Calculated properties

LDA run on monolayer SnS2 on monolayer GaSe in parallel alignment, on sliding from AbbA BcA to AbbA CaB registry, stacking listed bottom to top, anions in uppercase, layers strained to a common in-plane lattice constant (remark: not checked against measurements) finished: peak interlayer shear stress (out of AbbA BcA stacking) = 414 MPa
HSE06 ΔSCF on r²SCAN geometries run on amorphous oxide with a metal composition of In:Ga:Zn = 3:1:1, O atom (of a hydroxyl; neighbours In at 2.16 Å (which has 5 O), In at 2.27 Å (6 O); H at 0.980 Å; 0.98 Å from the defect) at interstitial H (charge -1; as a hydroxyl; nearest metals In at 2.7 Å, In at 2.7 Å, In at 2.9 Å, In at 3.0 Å and Ga at 3.0 Å) (remark: a learned potential made the glass; metals trap two of the electrons, and in HSE06 such forms are almost never as stable as charge +1; without the cell's charged background, about 0.2 eV higher per unit of positive charge) finished: core-level O 1s binding-energy shift (relative to its element's mean in the defect-free film) = 1.19 eV
PBEsol run on a 2-atom Sn cluster on bare Si(100), with buckled dimers (p(2×2)), lowest form found, unreacted with the surface (remark: the same calculation in r2SCAN+rVV10 missed its lab check; may include a change of the surface itself) finished: binding energy per atom against isolated adatoms (positive if bound) = 0.22 eV, energy to detach one atom as an isolated adatom = 0.44 eV
optB88-vdW//r²SCAN+rVV10 run on bare W(110), HfCl4 adsorbed on a full inhibitor layer of iodoethane (bound by EtI → C2H4* + I* + ½ H2; 2.7 per nm²), 1.48 nm² cell (remark: not checked against measurements) finished: molecular adsorption energy (negative if bound) = -0.61 eV